0°-aligned H-MoTe2 bilayer undergoing interlayer slip from AbA BcB to AbA CaC, biaxial strain ε = -4%, site order: bottom to top, uppercase = anion | DFT-LDA (remark: the same calculation in r2SCAN+rVV10 missed its lab check) | domain wall width w_shear (FK model): 3.88 nm